Computed values

HfGe2SiO8 (C2/m), neutral V_O center (next to 2 Ge and 1 Si), 24-atom supercell, elemental reference states by r2SCAN => formation energy 4.55 eV
Hf2Ga2Al (P4/mbm), neutral V_Ga center, 40-atom supercell, elemental reference states by HSE06 (remark: doubtful: it includes the strain energy of another functional's geometry) => formation energy 2.06 eV